Calculations on BiIn2TiTe6 (space group Cm) with r2SCAN+D3(BJ) yield a theoretical density of 6.650 g/cm³, a mean nearest-neighbour distance of 2.861 angstrom, a unit-cell edge length a of 20.54 angstrom, a b-axis length of 4.152 angstrom, a lattice parameter c of 7.376 angstrom and an angle β between the conventional lattice vectors a and c of 96.21 °.

Calculations on In5PSb4 (space group Cmmm) with r²SCAN yield a theoretical density of 6.572 g/cm³, a mean nearest-neighbour distance of 2.973 angstrom, a unit-cell edge length a of 5.753 angstrom, a b-axis length of 23.69 angstrom, a lattice parameter c of 4.048 angstrom and an average distance from the P site to its 4 nearest neighbors of 2.726 angstrom.

Calculations on CuZn2P2O8 (space group P-1) (-3.6% biaxial strain in the (100) plane) with GGA-PBEsol yield a highest spin magnetic moment among all atomic sites of 0.618 μ_B, an energy relative to the unstrained structure of 15.06 meV atom⁻¹ and an average in-plane normal stress (+ tensile, − compressive) of -5.907 GPa.

With GGA-PBEsol, we obtain for TiNi₂Pd₂Cu₃ (space group No. 99) a theoretical density of 9.583 g/cm³, a mean nearest-neighbour distance of 2.506 angstrom, a unit-cell edge length a of 3.819 angstrom, a lattice parameter c of 6.758 angstrom and an average distance from the Ti site to its 12 nearest neighbors of 2.604 angstrom.

Calculations on AgCu₄CoSn₂ (space group No. 25) with GGA-PBEsol yield a near-Fermi-level density of states (DOS, window half-width ≈ 0.2 eV) of 0.546 states/eV per atom, a spin polarization near EF of -21.38 % and a highest spin magnetic moment among all atomic sites of 0.523 μ_B.

Calculations on Cu2Ni2Al5Si3 (space group Fmm2) with GGA-PBEsol (remark: doubtful) yield a near-Fermi-level density of states (DOS, window half-width ≈ 0.4 eV) of 0.282 states/eV per atom.

Calculations on YNi4B (space group P6/mmm) (at 7.5 GPa) with r²SCAN yield a V/N of 12 A^3/atom.

Calculations on LaYAsSb (space group R3m) with OFR2 yield a formation enthalpy of -1.5 eV atom⁻¹.